Simulation summary

Calculations on a Ga atom (bonded to 5 O; 3.55 Å from the defect) at interstitial H (charge -1; as a hydroxyl; nearest metals Zn at 2.3 Å, Zn at 2.6 Å, Zn at 2.6 Å, In at 2.7 Å and Zn at 2.9 Å) in amorphous InGaZnO4 (cooled at 3 K/ps) with DFT-r2SCAN (remark: such values missed their lab check; a learned potential made the glass; metals trap two of the electrons, and in HSE06 such forms are almost never as stable as charge +1; includes a lasting rearrangement of the glass) yield a ⁷¹Ga quadrupolar coupling constant C_Q of -12.6 MHz and an electric field gradient asymmetry parameter of 0.81. With DFT-PBEsol, we obtain for the (001) twin boundary in monoclinic ZrO2 (remark: not checked against measurements; may depend on the cell's size) a work of separation of 2.64 J m-2. Calculations on a surface Al atom (bonded to 2 F and O, and to 2 F of the adsorbate; 0.9 Å below the adsorbate-free surface's top heavy atom) beside reacted NF3 (split into NO (with O from the slab, with no bond to the surface) and 3 × F (on Al)) on amorphous Al₂O₃ with 7.2 F atoms/nm² (coverage 0.90 per nm²) with PBEsol ΔSCF on r2SCAN+rVV10 geometries (remark: its lab check passed, but had no case like this; one small patch, and a learned potential made the glass; the surface is metastable, as it has a lower form; other products may be lower) yield an Al 2p3/2 binding energy shift relative to the substrate peak of 0.79 eV. Calculations on the reaction Ru(EtCp)2 → Ru(EtCp)* + EtCp* (Ru(EtCp)2 = bis(ethylcyclopentadienyl)ruthenium) at a full inhibitor layer of aniline (bound by aniline → C6H6N* + ½ H2; 2.0 per nm²) on clean Co(0001) (1.47 nm² cell) with optB88-vdW//r2SCAN+rVV10 (remark: not checked against measurements; from a constrained structure, not a true saddle; the inhibitors move aside, over an unknown barrier) yield a transition-state level, with the zero of energy at the separated reactants of 0.64 eV, an energy barrier with respect to the adsorbed state of 1.93 eV and an inhibitor-induced shift in transition-state energy (inhibited minus uninhibited surface, each at its best site) of 1.09 eV. With RPBE//rev-vdW-DF2, we obtain for H atom transfer from adsorbed CH₃N(CH₃)CH₂CH₂NCH₃ to the Si-terminated CoSi₂(111) surface, leaving CH₃N(CH₃)CH₂CHNCH₃* (remark: not checked against measurements) a reaction energy with each species adsorbed separately of 0.19 eV. With PBEsol (partly with r2SCAN force constants) + T-matrix, we obtain for In on Be's site in wurtzite BeO [P63mc] (charge +1) (remark: not checked against measurements; the defect's scattering is probably a little low; a weak resonance can come from the cell's size; from a small supercell, whose images affect the defect strongly) a ν_res for phonon scattering of 3.5 THz. Calculations on adsorbed CH₃NHC on Ru(0001) with RPBE//rev-vdW-DF2 (remark: the same calculation in rev-vdW-DF2 missed its lab check) yield a ΔE_f (vs. CH₄(g), NH₃(g), H₂(g)) of 2.31 eV. With transition-state theory on RPBE//r2SCAN+rVV10, we obtain for the etch step *CuF + *F → CuF2(g) (the Cu is an adatom, and takes F from the terrace) on Cu(100) with 1.0 F/nm² on the terrace (1.01 nm² cell) (remark: not checked against measurements; a higher saddle may lie on the way; the products lie above the transition state) a log10[k(25 °C)/s⁻¹] for crossing the barrier of 9.8, a log10[k(250 °C)/s⁻¹] for crossing the barrier of 11.1 and a log10[k(600 °C)/s⁻¹] for crossing the barrier of 11.9.